| Compound | Space group | System | Theory | Result |
|---|---|---|---|---|
| La-Sc-Al compound LaSc5Al4 | P4/mmm, #123 | - | r2SCAN+SOC | density of states within about 0.4 eV of the Fermi level 0.626 states/eV per atom |
| magnesium gold phosphide MgAuP | P3m1, #156 | neutral Mg_Au defect (3-fold site), 24-atom cell | hybrid DFT (HSE06) | density of states within about 0.4 eV of the Fermi level 0.150 states/eV per atom |
| Zr3S3Se2Te | P3m1, #156 | Sb_Zr defect (next to 6 S), 1 in 12 | DFT (LDA) | density of states within about 0.4 eV of the Fermi level 0.172 states/eV per atom |
| Mg-Y-Sn compound Mg3Y4Sn | R-3m, #166 | Pb_Mg defect (next to 3 Mg, 3 Sn and 8 Y), 1 in 12 | DFT (r2SCAN) | density of states within about 0.4 eV of the Fermi level 0.674 states/eV per atom |
| niobium tungsten boride NbWB | P2_1/m, #11 | - | TM | density of states within about 0.4 eV of the Fermi level 0.305 states/eV per atom |
| Hf2CSi | P63/mmc | neutral Hf interstitial, 32-atom cell | DFT-PBEsol | density of states within about 0.4 eV of the Fermi level 0.385 states/eV per atom |
| lead tin sulfide PbSnS2 | P3m1, #156 | neutral V_Pb defect, 36-atom cell | r2SCAN+rVV10 | density of states within about 0.4 eV of the Fermi level 0.246 states/eV per atom |
| CuSbSnS4 | Imma | Pb substituting for Sb, 1 in 4 | DFT (r2SCAN) | density of states within about 0.4 eV of the Fermi level 0.248 states/eV per atom |
| Sc4CoPd2Zn | R-3m | neutral Pd vacancy, 32-atom cell | r2SCAN+rVV10 | density of states within about 0.4 eV of the Fermi level 0.603 states/eV per atom |
| Y2Rh3Si | R-3m | neutral B interstitial, 24-atom cell | DFT (LDA) | density of states within about 0.4 eV of the Fermi level 0.485 states/eV per atom |
| BiInSb2Te6 | Cm, #8 | I_Te defect (site 3 of 6), 1 in 18 | rVV10 | density of states within about 0.4 eV of the Fermi level 0.319 states/eV per atom |
| tin telluride Sn5Te7 | P-3m1, #164 | Br_Te defect (site 1 of 4), 1 in 21 | rev-vdW-DF2 | density of states within about 0.4 eV of the Fermi level 0.531 states/eV per atom |
| W-Mo-Al compound W2MoAl | P4_2/mmc, #131 | In_Al defect, 1 in 8 | DFT-PBEsol | density of states within about 0.4 eV of the Fermi level 0.409 states/eV per atom |
| barium palladium silver antimonide BaPdAgSb2 | Cmme, #67 | - | DFT (r2SCAN) | density of states within about 0.4 eV of the Fermi level 0.366 states/eV per atom |
| iron cobalt boride Fe5Co3B8 | Pm, #6 | neutral V_B defect (site 7 of 8), 32-atom cell | DFT-PBEsol | density of states within about 0.4 eV of the Fermi level 0.755 states/eV per atom; spin polarisation near the Fermi level -54.72 %; net spin moment of the cell 13.19 μB; largest spin moment on one atom 1.669 μB |
| Ag-In-Sn compound Ag8In2Sn | P-1, #2 | - | OFR2 | density of states within about 0.4 eV of the Fermi level 0.282 states/eV per atom |
| ordered Ba0.75Sr0.25Mg2 | R3m, #160 | Sn_Mg defect (site 4 of 4), 1 in 32 | DFT (LDA) | density of states within about 0.4 eV of the Fermi level 0.843 states/eV per atom |
| Mg-Ni-In compound MgNi2In4 | R-3m, #166 | Zn_Ni defect, 1 in 8 | r2SCAN+SOC | density of states within about 0.4 eV of the Fermi level 0.434 states/eV per atom |
| Sc-Ag-Zn-Al compound ScAgZnAl | F-43m, #216 | Ga_Al defect, 1 in 8 | DFT (r2SCAN) | density of states within about 0.4 eV of the Fermi level 0.301 states/eV per atom |
| BaCaCuBiO5 | P4mm, #99 | neutral Ca_Ba defect, 36-atom cell | optB88-vdW | density of states within about 0.4 eV of the Fermi level 0.207 states/eV per atom; net spin moment of the cell 0.000 μB; largest spin moment on one atom 0.000 μB |
| Fe-Co-Pt-Ni compound Fe3CoPt2Ni2 | Pmmm, #47 | - | GAM | density of states within about 0.4 eV of the Fermi level 0.791 states/eV per atom; spin polarisation near the Fermi level -67.23 %; largest spin moment on one atom 3.085 μB |
| Ni-In compound Ni3In | P6_3/mmc, #194 | Si_Ni defect, 1 in 18 | DFT-PBEsol | density of states within about 0.4 eV of the Fermi level 0.917 states/eV per atom; largest spin moment on one atom 0.000 μB |
| Sc-Ti-Ga compound Sc2TiGa9 | P4/mmm, #123 | neutral V_Ga defect (site 2 of 4), 24-atom cell | BEEF-vdW | density of states within about 0.4 eV of the Fermi level 0.398 states/eV per atom |
| Cr-Pd-Au compound CrPd2Au | P4/mmm, #123 | Cu_Au defect, 1 in 8 | DFT (r2SCAN) | density of states within about 0.4 eV of the Fermi level 0.825 states/eV per atom; spin polarisation near the Fermi level 58.91 %; net spin moment of the cell 29.18 μB; largest spin moment on one atom 3.664 μB |